First-principles data

| formula | space group | functional | mean energy of a set of vacancies [eV] |
|---|---|---|---|
| CaY2Sb3 | Immm | DFT-r2SCAN | 1.47 |
| Zr2TaSi2 | P4/mbm | DFT-PBEsol | 3.28 |